With WC, we obtain for tetragonal Fe2ScV (P4/mmm) (remark: doubtful) an average vF of 1.859 10⁵ m/s.

With GGA-PBEsol, we obtain for monoclinic ordered Sn0.5Ge0.5 (C2/m) (remark: doubtful) an average vF of 8.778 10⁵ m/s.

Calculations on Mg3Ga (P-6m2) with LDA (remark: doubtful) yield an average vF of 9.556 10⁵ m/s.

Calculations on rhombohedral Ba2GaPt (R3m) with GGA-PBEsol (remark: doubtful) yield an average vF of 2.582 10⁵ m/s.

Calculations on La2PtSe (R-3m) with r²SCAN (remark: doubtful) yield an average vF of 2.676 10⁵ m/s.

Calculations on tetragonal AgCaLaY (P4mm) with GAM (remark: doubtful) yield an average vF of 1.823 10⁵ m/s.

Calculations on TiTaWAl (F-43m) with rMS-RPBEl yield an average vF of 1.993 10⁵ m/s.

With LDA, we obtain for tetragonal MnNbRuTi (P4mm) (remark: doubtful) an average vF of 4.023 10⁵ m/s.

Calculations on rhombohedral Cu3Ir (R-3m) with HSE (remark: doubtful) yield an average vF of 7.082 10⁵ m/s.

With LDA, we obtain for L12 Pt3Ag (Pm-3m) (remark: doubtful) an average vF of 3.935 10⁵ m/s.

Calculations on cubic AgPd3 (Pm-3m) with rMS-RPBEl (remark: doubtful) yield an average vF of 3.162 10⁵ m/s.

With HSE, we obtain for cubic AlMo (Fd-3m) (remark: doubtful) an average vF of 5.755 10⁵ m/s.

Calculations on hexagonal Au2BiSn (P-6m2) with HISS (remark: doubtful) yield an average vF of 9.532 10⁵ m/s.

Calculations on L10 AuCu (P4/mmm) with HLE17 (remark: doubtful) yield an average vF of 11.18 10⁵ m/s.

With LDA, we obtain for diyttrium carbide electride an average vF of 2.353 10⁵ m/s.

With optB88-vdW, we obtain for tetragonal AuCa2Pt (P4/mmm) an average vF of 6.724 10⁵ m/s.

Calculations on tetragonal Al3Zn (P4/mmm) with r²SCAN+D3(BJ)-ATM (remark: doubtful) yield an average vF of 10.91 10⁵ m/s.

With HISS, we obtain for hexagonal HfN (hafnium mononitride) (P63/mmc) (remark: doubtful) an average vF of 6.376 10⁵ m/s.

Calculations on cubic Mn2SiW (Fm-3m) with r²SCAN yield an average vF of 2.185 10⁵ m/s.

With r²SCAN, we obtain for Ti2MoNi (P4/mmm) (remark: doubtful) an average vF of 3.038 10⁵ m/s.

Calculations on RuCuZn2 (R-3m) with optPBE-vdW yield an average vF of 4.740 10⁵ m/s.

Calculations on BaBi3 (Pm-3m) with HSE (remark: doubtful) yield an average vF of 7.992 10⁵ m/s.

With HISS, we obtain for Sc2ZrZn (P4/mmm) (remark: doubtful) an average vF of 3.152 10⁵ m/s.

Calculations on rhombohedral InMg2N (R-3m) with r²SCAN (remark: doubtful) yield an average vF of 5.768 10⁵ m/s.